- monoclinic hafnium dioxide (P21/c, no. 14), N_{O}-Li_{i} complex, charge -1, spin 1/2, on the O site with 4 Hf at a mean 2.20 Å, about C1 symmetry, nucleus: O with 4 Hf at 2.10 to 2.27 Å, 2.22 Å from the atom with the most spin: PBEsol on HSE06 geometries (remark: this charge is never the stable one; the sign means little, as η is near 1) quadrupole coupling eQVzz/h of ¹⁷O -0.38 MHz
- alpha-Al2O3 (R-3c), C on O's site next to Zn on Al's site, charge +2, spin 1/2, about C1 symmetry, nucleus: O with 1 C at 1.42 Å and 3 Al at 1.90 to 2.16 Å, 1.42 Å from the atom with the most spin: r²SCAN on HSE06 geometries quadrupole coupling eQVzz/h of ¹⁷O -7.81 MHz, net spin on the atom (in its Voronoi cell) 0.073 electrons
- monoclinic ZrO2 (P21/c), Cl on O's site next to Ge on Zr's site, charge 0, spin 1/2, on the O site with 3 Zr at a mean 2.09 Å, about C1 symmetry, nucleus: O with 1 Ge at 1.86 Å and 3 Zr at 2.15 to 2.29 Å, 1.86 Å from the atom with the most spin: r²SCAN on HSE06 geometries (remark: this charge is never the stable one) quadrupole coupling eQVzz/h of ¹⁷O -3.53 MHz, net spin on the atom (in its Voronoi cell) 0.056 electrons
- magnesium monoxide (MgO), B_{Mg}-Li_{Mg} complex, charge +1, spin 1/2, about Cs symmetry, nucleus: O with 5 Mg at 2.13 to 2.20 Å, with the most spin: r²SCAN on HSE06 geometries (remark: HSE06, which gave the structure, may spread the hole too far) quadrupole coupling eQVzz/h of ¹⁷O -10.1 MHz, net spin on the atom (in its Voronoi cell) 0.544 electrons
- α-quartz silicon(IV) oxide (P3221, no. 154), Hf_{Si}-Cu_{i} complex, charge 0, spin 1/2, about C1 symmetry, nucleus: O with 2 Si at 1.63 to 1.64 Å and 1 Cu at 2.14 Å, 2.14 Å from the atom with the most spin: r²SCAN on HSE06 geometries (remark: this charge is never the stable one) quadrupole coupling eQVzz/h of ¹⁷O -4.93 MHz, net spin on the atom (in its Voronoi cell) 0.021 electrons
- zircon-type hafnium(IV) silicate, Cu_{Hf} defect, charge +1, spin 2, about C1 symmetry, nucleus: O with 1 Si at 1.64 Å, 1 Cu at 1.93 Å and 1 Hf at 2.16 Å, 1.93 Å from the atom with the most spin: r²SCAN on HSE06 geometries (remark: a lower, rearranged state exists) quadrupole coupling eQVzz/h of ¹⁷O 5.94 MHz, net spin on the atom (in its Voronoi cell) 0.281 electrons
- β-gallia (C2/m, no. 12), F_{O}-Fe_{Ga} complex, charge 0, spin 2, on the O site with 3 Ga at a mean 1.91 Å and the Ga site with 6 O at a mean 2.00 Å, about C1 symmetry, nucleus: O with 3 Ga at 1.84 to 2.03 Å and 1 Fe at 2.13 Å, 2.13 Å from the atom with the most spin: DD-PBE0 on HSE06 geometries (remark: the sign means little, as η is near 1) quadrupole coupling eQVzz/h of ¹⁷O 3.17 MHz
- A-lanthanum(III) oxide, Sb_{La} defect, charge +1, spin 1/2, about C3v symmetry, nucleus: O with 1 Sb at 1.99 Å and 3 La at 2.53 to 2.66 Å, 1.99 Å from the atom with the most spin, mean of 3 alike: r²SCAN on HSE06 geometries (remark: this charge is never the stable one) quadrupole coupling eQVzz/h of ¹⁷O -5.49 MHz, net spin on the atom (in its Voronoi cell) 0.155 electrons
- rutile tin(IV) oxide, Ga_{Sn}-N_{O} complex, charge -1, spin 1/2, about C2v symmetry, nucleus: O with 3 Sn at 2.06 to 2.08 Å, 2.97 Å from the atom with the most spin, mean of 4 alike: r²SCAN on HSE06 geometries quadrupole coupling eQVzz/h of ¹⁷O 6.24 MHz, net spin on the atom (in its Voronoi cell) 0.012 electrons
- tetragonal zirconium(IV) silicate (ZrSiO4) (I41/amd, no. 141), F_{O}-P_{Si} complex, charge +1, spin 1/2, about Cs symmetry, nucleus: O with 1 Si at 1.64 Å and 2 Zr at 2.15 to 2.29 Å, 2.79 Å from the atom with the most spin, mean of 2 alike: r²SCAN on HSE06 geometries (remark: this charge is never the stable one) quadrupole coupling eQVzz/h of ¹⁷O -2.50 MHz, net spin on the atom (in its Voronoi cell) 0.053 electrons
- bixbyite indium sesquioxide (Ia-3, no. 206), Cd_{In} defect, charge +1, spin 1, on the In site with 6 O at a mean 2.19 Å, about C2 symmetry, nucleus: O with 3 In at 2.19 to 2.29 Å and 1 Cd at 2.36 Å, with the most spin, mean of 2 alike: r²SCAN on HSE06 geometries (remark: a lower, rearranged state exists) quadrupole coupling eQVzz/h of ¹⁷O -6.82 MHz, net spin on the atom (in its Voronoi cell) 0.460 electrons
- tetragonal SrTiO3 (I4/mcm), Os on Ti's site, charge +2, spin 1, about C1 symmetry, nucleus: O with 1 Os at 1.88 Å, 1 Ti at 2.12 Å and 2 Sr at 2.71 to 2.79 Å, 1.88 Å from the atom with the most spin, mean of 2 alike: DD-PBE0 on HSE06 geometries (remark: some of the distortion may be the host's own; the sign means little, as η is near 1) quadrupole coupling eQVzz/h of ¹⁷O -2.85 MHz
- rutile TiO2 (P42/mnm), Mg on Ti's site next to a vacancy of O, charge -1, spin 1/2, about C1 symmetry, nucleus: O with 3 Ti at 1.88 to 2.04 Å, 2.04 Å from the atom with the most spin, mean of 2 alike: HSE (remark: the sign means little, as η is near 1) quadrupole coupling eQVzz/h of ¹⁷O 1.26 MHz, field-gradient asymmetry η 0.95
- α-quartz GeO2 (P3121), Al on Ge's site next to F on O's site, charge -1, spin 1/2, about C1 symmetry, nucleus: O with 2 Ge at 1.73 to 1.79 Å, 1.79 Å from the atom with the most spin, the lower in isotropic coupling's size of 2 such: r²SCAN on HSE06 geometries (remark: this charge is never the stable one) quadrupole coupling eQVzz/h of ¹⁷O -6.95 MHz, net spin on the atom (in its Voronoi cell) 0.087 electrons